HSE06 ΔSCF on r²SCAN geometries gives the nearest metal to an H on metal at an O vacancy holding two H (charge 0) in InGaZnO4 quenched into the amorphous state at 3 K ps⁻¹ (remark: not checked against measurements; a learned potential made the glass; some sites include a lasting rearrangement of the glass) a core-level Ga 2p binding-energy shift (relative to its element's mean in the defect-free film, mean over 5 sites where that is Ga) of -0.01 eV, a core-level Ga 2p binding-energy shift (relative to its element's mean in the defect-free film, lowest of 5 sites where that is Ga) of -0.19 eV, a core-level Ga 2p binding-energy shift (relative to its element's mean in the defect-free film, highest of 5 sites where that is Ga) of 0.22 eV, a scatter (1σ) of the core-level Ga 2p binding-energy shift (over 5 sites where that is Ga) of 0.15 eV, a core-level In 3d binding-energy shift (relative to its element's mean in the defect-free film, mean over 5 sites where that is In) of -0.01 eV and a core-level In 3d binding-energy shift (relative to its element's mean in the defect-free film, lowest of 5 sites where that is In) of -0.32 eV.